Computed values

## AgMoO2(AsO4) in Pnma
HSE results
theoretical direct gap E_g^dir: 3.33 eV

## lead iron vanadium oxide (Pb₂FeVO₆) in Pm
r2SCAN+U results
enthalpy of formation: -1.81 eV per atom